Relaxed structures from a DFT study of interstitial B at the coincidence interface of IrAl(110) with Ta-terminated WC-type TaN(0001)

They can include metastable forms and reference structures, such as a clean host or a free molecule. Learned potentials proposed many of the starting structures, and made any amorphous part.

A slab (Al54BIr54N48Ta64), relaxed in r2SCAN with the first 50 atoms held:
221
Lattice="8.9807 4.2335 0 -8.9807 8.4671 0 0 0 34.85" pbc="T T F"
N -1.95 5.707 13.745
N 2.542 7.819 13.743
N -0.244 8.087 13.735
N -3.048 8.346 13.741
N 0.279 0.396 13.771
N 4.77 2.49 13.796
N 1.943 2.751 13.801
N -0.867 3.027 13.798
N 6.431 4.882 13.774
N 3.621 5.139 13.768
N 0.834 5.423 13.755
N -4.744 5.977 13.754
N 5.324 7.54 13.77
N -5.87 8.606 13.757
N 1.433 10.465 13.773
N -1.383 10.711 13.787
Ta 7.754 3.913 15.245
Ta 4.907 4.146 15.25
Ta 2.093 4.402 15.232
Ta -0.686 4.708 15.226
Ta -3.432 4.993 15.222
Ta 3.816 6.78 15.239
Ta 1.089 7.094 15.209
Ta -1.684 7.385 15.189
Ta -4.498 7.653 15.209
Ta -7.346 7.911 15.234
Ta 2.78 9.493 15.228
Ta -0.026 9.739 15.248
Ta 3.264 1.744 15.273
Ta 0.398 1.987 15.285
Ta 6.559 6.486 15.271
Ta -2.857 9.975 15.262
Ir -1.328 6.019 17.545
Ir 1.797 1.844 17.639
Al -2.725 3.888 17.629
Al 6.279 3.965 17.634
Ir 1.757 6.003 17.62
Ir -4.348 6.069 17.555
Al 3.213 8.14 17.605
Al -5.789 8.193 17.612
Al -2.82 8.19 17.594
Al 0.174 8.168 17.595
Ir -4.238 10.334 17.624
Ir -1.291 10.347 17.609
Ir 1.663 10.329 17.58
Al 0.239 12.428 17.623
Ir -1.173 1.817 17.67
Al 0.322 3.906 17.663
Al 3.326 3.947 17.651
Ir 4.801 6.023 17.682
Ta 3.279 1.808 6.509
Ta 0.472 2.071 6.51
Ta -2.334 2.334 6.508
Ta 7.769 3.925 6.51
Ta 4.963 4.188 6.51
Ta 2.157 4.451 6.507
Ta -0.649 4.716 6.504
Ta -3.456 4.981 6.502
Ta 3.841 6.833 6.505
Ta 1.035 7.098 6.501
Ta -1.772 7.364 6.5
Ta -4.579 7.629 6.502
Ta -7.386 7.894 6.507
Ta 2.719 9.481 6.502
Ta -0.088 9.746 6.503
Ta -2.895 10.011 6.506
N 0.283 0.398 7.984
N 4.774 2.515 7.984
N 1.967 2.778 7.985
N -0.839 3.041 7.984
N 6.457 4.895 7.985
N 3.651 5.159 7.983
N 0.846 5.423 7.979
N -1.96 5.689 7.976
N -4.766 5.955 7.976
N 5.336 7.54 7.98
N 2.531 7.806 7.977
N -0.275 8.072 7.974
N -3.082 8.338 7.976
N -5.89 8.602 7.98
N 1.408 10.454 7.978
N -1.399 10.719 7.981
Ta 3.28 1.801 9.416
Ta 0.473 2.064 9.418
Ta -2.334 2.328 9.415
Ta 7.771 3.918 9.416
Ta 4.963 4.18 9.416
Ta 2.157 4.444 9.413
Ta -0.648 4.709 9.409
Ta -3.453 4.975 9.406
Ta 3.842 6.826 9.409
Ta 1.038 7.092 9.403
Ta -1.768 7.358 9.401
Ta -4.575 7.624 9.405
Ta -7.383 7.888 9.412
Ta 2.722 9.475 9.405
Ta -0.084 9.741 9.408
Ta -2.892 10.005 9.412
N 0.283 0.394 10.876
N 4.774 2.51 10.876
N 1.964 2.772 10.877
N -0.843 3.036 10.876
N 6.455 4.889 10.878
N 3.649 5.152 10.874
N 0.844 5.419 10.866
N -1.959 5.687 10.861
N -4.762 5.955 10.861
N 5.335 7.536 10.87
N 2.534 7.805 10.862
N -0.269 8.073 10.857
N -3.077 8.337 10.859
N -5.888 8.599 10.868
N 1.413 10.454 10.865
N -1.396 10.717 10.871
Ta 3.279 1.799 12.335
Ta 0.464 2.061 12.34
Ta -2.342 2.325 12.334
Ta 7.767 3.916 12.336
Ta 4.955 4.175 12.337
Ta 2.148 4.439 12.328
Ta -0.653 4.707 12.321
Ta -3.453 4.978 12.316
Ta 3.838 6.826 12.322
Ta 1.041 7.096 12.309
Ta -1.759 7.364 12.303
Ta -4.567 7.629 12.313
Ta -7.38 7.891 12.328
Ta 2.728 9.482 12.316
Ta -0.077 9.747 12.321
Ta -2.888 10.007 12.328
Al -5.768 6.037 19.701
Al -2.776 6.035 19.68
Al 0.229 6.04 19.685
Al 3.242 6.046 19.731
Ir -1.274 8.158 19.736
Ir 1.72 8.159 19.739
Al -2.745 10.283 19.749
Al 0.232 10.278 19.724
Al 0.266 1.815 19.78
Al 3.255 1.817 19.77
Ir -1.244 3.923 19.773
Ir 1.761 3.918 19.799
Ir 4.755 3.924 19.817
Ir 7.739 3.936 19.811
Al 6.251 6.048 19.769
Ir -7.24 8.174 19.784
Ir -4.258 8.168 19.756
Ir 4.725 8.161 19.755
Ir -4.25 6.044 21.844
Ir -1.256 6.044 21.843
Ir -1.248 1.815 21.893
Ir 1.747 1.808 21.893
Al -2.753 3.931 21.87
Al 0.247 3.931 21.884
Al 3.242 3.929 21.892
Al 6.238 3.927 21.895
Ir 1.735 6.047 21.856
Ir 4.732 6.05 21.876
Al -5.741 8.155 21.875
Al -2.749 8.154 21.861
Al 0.238 8.157 21.859
Al 3.23 8.162 21.861
Ir -4.24 10.269 21.883
Ir -1.25 10.269 21.87
Ir 1.737 10.274 21.856
Al 0.248 12.392 21.889
Al 0.248 1.808 24.021
Al 3.24 1.806 24.012
Ir -1.251 3.921 23.977
Ir 1.74 3.919 23.982
Ir 4.731 3.926 23.973
Ir 7.73 3.924 23.976
Al -5.743 6.039 23.992
Al -2.747 6.04 23.985
Al 0.241 6.045 23.99
Al 3.231 6.048 23.996
Al 6.23 6.047 24.009
Ir -7.237 8.154 23.971
Ir -4.239 8.153 23.961
Ir -1.252 8.165 23.968
Ir 1.736 8.17 23.967
Ir 4.732 8.163 23.963
Al -2.745 10.272 24.006
Al 0.244 10.274 24.007
Ir -4.245 6.038 26.045
Ir -1.254 6.042 26.038
Ir 1.741 6.045 26.04
Ir -1.254 1.774 26.08
Ir 1.75 1.771 26.082
Al -2.746 3.924 26.138
Al 0.247 3.929 26.147
Al 3.238 3.927 26.144
Al 6.192 3.928 26.113
Ir 4.733 6.046 26.051
Al -5.7 8.152 26.107
Al -2.748 8.156 26.136
Al 0.241 8.157 26.141
Al 3.232 8.162 26.135
Ir -4.244 10.273 26.058
Ir -1.258 10.309 26.078
Ir 1.744 10.308 26.073
Al 0.246 12.39 26.131
Ir -1.259 3.935 28.124
Ir 1.762 3.937 28.126
Ir 4.749 3.929 28.133
Ir -1.274 8.146 28.122
Ir 1.747 8.149 28.121
Ir -4.26 8.152 28.13
Ir 4.734 8.159 28.122
Ir 7.751 3.927 28.214
Ir -7.259 8.155 28.212
Al 0.25 1.908 28.346
Al 0.243 6.043 28.347
Al 0.24 10.174 28.343
Al 3.254 1.825 28.367
Al -5.73 6.02 28.355
Al -2.754 6.038 28.361
Al 3.24 6.046 28.365
Al 6.218 6.063 28.358
Al -2.763 10.256 28.366
B 0.247 12.39 29.484

A slab (Al54BIr54N48Ta64), relaxed in r2SCAN with the first 50 atoms held:
221
Lattice="8.9807 4.2335 0 -8.9807 8.4671 0 0 0 34.85" pbc="T T F"
N -1.95 5.707 13.745
N 2.542 7.819 13.743
N -0.244 8.087 13.735
N -3.048 8.346 13.741
N 0.279 0.396 13.771
N 4.77 2.49 13.796
N 1.943 2.751 13.801
N -0.867 3.027 13.798
N 6.431 4.882 13.774
N 3.621 5.139 13.768
N 0.834 5.423 13.755
N -4.744 5.977 13.754
N 5.324 7.54 13.77
N -5.87 8.606 13.757
N 1.433 10.465 13.773
N -1.383 10.711 13.787
Ta 7.754 3.913 15.245
Ta 4.907 4.146 15.25
Ta 2.093 4.402 15.232
Ta -0.686 4.708 15.226
Ta -3.432 4.993 15.222
Ta 3.816 6.78 15.239
Ta 1.089 7.094 15.209
Ta -1.684 7.385 15.189
Ta -4.498 7.653 15.209
Ta -7.346 7.911 15.234
Ta 2.78 9.493 15.228
Ta -0.026 9.739 15.248
Ta 3.264 1.744 15.273
Ta 0.398 1.987 15.285
Ta 6.559 6.486 15.271
Ta -2.857 9.975 15.262
Ir -1.328 6.019 17.545
Ir 1.797 1.844 17.639
Al -2.725 3.888 17.629
Al 6.279 3.965 17.634
Ir 1.757 6.003 17.62
Ir -4.348 6.069 17.555
Al 3.213 8.14 17.605
Al -5.789 8.193 17.612
Al -2.82 8.19 17.594
Al 0.174 8.168 17.595
Ir -4.238 10.334 17.624
Ir -1.291 10.347 17.609
Ir 1.663 10.329 17.58
Al 0.239 12.428 17.623
Ir -1.173 1.817 17.67
Al 0.322 3.906 17.663
Al 3.326 3.947 17.651
Ir 4.801 6.023 17.682
Ta 3.279 1.807 6.509
Ta 0.472 2.071 6.51
Ta -2.334 2.334 6.508
Ta 7.769 3.925 6.51
Ta 4.963 4.188 6.51
Ta 2.157 4.451 6.507
Ta -0.649 4.715 6.504
Ta -3.455 4.981 6.502
Ta 3.841 6.833 6.505
Ta 1.035 7.098 6.501
Ta -1.772 7.364 6.5
Ta -4.579 7.629 6.502
Ta -7.386 7.894 6.507
Ta 2.719 9.481 6.502
Ta -0.088 9.746 6.503
Ta -2.895 10.011 6.506
N 0.283 0.398 7.984
N 4.774 2.515 7.984
N 1.967 2.778 7.985
N -0.839 3.041 7.984
N 6.457 4.895 7.985
N 3.651 5.159 7.983
N 0.846 5.423 7.979
N -1.96 5.689 7.976
N -4.766 5.955 7.976
N 5.336 7.54 7.98
N 2.531 7.806 7.977
N -0.275 8.072 7.974
N -3.082 8.338 7.976
N -5.89 8.602 7.98
N 1.408 10.454 7.978
N -1.399 10.719 7.981
Ta 3.28 1.801 9.416
Ta 0.473 2.064 9.418
Ta -2.334 2.328 9.415
Ta 7.771 3.918 9.416
Ta 4.963 4.18 9.416
Ta 2.157 4.444 9.413
Ta -0.648 4.709 9.409
Ta -3.453 4.975 9.406
Ta 3.842 6.826 9.409
Ta 1.038 7.092 9.403
Ta -1.768 7.358 9.401
Ta -4.575 7.624 9.405
Ta -7.383 7.888 9.412
Ta 2.722 9.475 9.405
Ta -0.084 9.741 9.408
Ta -2.892 10.005 9.412
N 0.283 0.394 10.876
N 4.774 2.51 10.875
N 1.964 2.772 10.877
N -0.843 3.036 10.876
N 6.455 4.889 10.878
N 3.649 5.152 10.874
N 0.844 5.419 10.866
N -1.959 5.687 10.861
N -4.762 5.955 10.861
N 5.335 7.536 10.87
N 2.534 7.805 10.862
N -0.269 8.073 10.857
N -3.077 8.337 10.859
N -5.888 8.599 10.868
N 1.413 10.454 10.865
N -1.396 10.717 10.87
Ta 3.279 1.799 12.335
Ta 0.464 2.061 12.34
Ta -2.342 2.325 12.334
Ta 7.767 3.916 12.336
Ta 4.955 4.175 12.337
Ta 2.148 4.439 12.328
Ta -0.653 4.707 12.321
Ta -3.453 4.978 12.316
Ta 3.838 6.826 12.322
Ta 1.041 7.096 12.309
Ta -1.759 7.364 12.303
Ta -4.567 7.629 12.313
Ta -7.38 7.891 12.328
Ta 2.728 9.482 12.316
Ta -0.077 9.747 12.321
Ta -2.888 10.007 12.328
Al -5.769 6.036 19.7
Al -2.776 6.034 19.681
Al 0.229 6.039 19.686
Al 3.242 6.046 19.733
Ir -1.276 8.157 19.735
Ir 1.719 8.158 19.736
Al -2.745 10.283 19.749
Al 0.231 10.277 19.725
Al 0.267 1.816 19.781
Al 3.256 1.818 19.77
Ir -1.246 3.923 19.77
Ir 1.763 3.919 19.797
Ir 4.756 3.924 19.817
Ir 7.74 3.937 19.811
Al 6.25 6.048 19.77
Ir -7.24 8.175 19.784
Ir -4.259 8.168 19.759
Ir 4.724 8.161 19.754
Ir -4.255 6.043 21.847
Ir -1.262 6.043 21.839
Ir -1.246 1.817 21.89
Ir 1.751 1.812 21.89
Al -2.756 3.93 21.869
Al 0.247 3.933 21.879
Al 3.249 3.932 21.896
Al 6.239 3.929 21.902
Ir 1.734 6.046 21.853
Ir 4.735 6.05 21.878
Al -5.742 8.156 21.879
Al -2.755 8.153 21.865
Al 0.234 8.155 21.855
Al 3.229 8.159 21.861
Ir -4.238 10.27 21.888
Ir -1.252 10.269 21.867
Ir 1.737 10.272 21.852
Al 0.25 12.392 21.892
Al 0.252 1.808 24.014
Al 3.252 1.812 24.012
Ir -1.255 3.93 23.965
Ir 1.742 3.93 23.972
Ir 4.739 3.932 23.985
Ir 7.736 3.925 23.977
Al -5.742 6.034 23.995
Al -2.762 6.037 23.986
Al 0.235 6.046 23.989
Al 3.223 6.047 24.002
Al 6.242 6.045 24.014
Ir -7.231 8.155 23.97
Ir -4.246 8.154 23.98
Ir -1.262 8.155 23.956
Ir 1.732 8.158 23.955
Ir 4.729 8.156 23.966
Al -2.749 10.277 24.012
Al 0.245 10.272 23.996
Ir -1.276 6.043 26.038
Ir 1.716 6.048 26.048
Ir 4.732 6.044 26.023
Ir -1.254 10.277 26.046
Ir 1.744 10.269 26.041
Ir -1.23 1.806 26.058
Ir 1.764 1.808 26.052
Al -2.738 3.91 26.149
Al 0.243 3.928 26.115
Ir -4.251 6.007 26.075
Al 3.212 8.146 26.145
Al -5.727 8.153 26.139
Al -2.765 8.16 26.135
Al 0.223 8.161 26.121
Ir -4.241 10.308 26.088
Al 0.266 12.387 26.133
Al 3.223 3.944 26.157
Al 6.256 3.939 26.159
Ir -1.215 3.944 28.124
Ir 1.699 3.907 28.127
Ir 7.786 3.883 28.136
Ir 4.743 4.079 28.149
Ir 4.722 8.005 28.142
Ir -7.211 8.133 28.121
Ir -4.245 8.156 28.131
Ir -1.28 8.18 28.115
Ir 1.685 8.197 28.127
Al 0.369 1.771 28.349
Al 3.251 1.814 28.339
Al -5.737 6.026 28.337
Al -2.762 6.034 28.329
Al 0.119 6.078 28.337
Al -2.754 10.287 28.345
B 4.732 6.042 28.392
Al 0.245 10.273 28.375
Al 6.783 6.024 28.728
Al 2.682 6.058 28.734
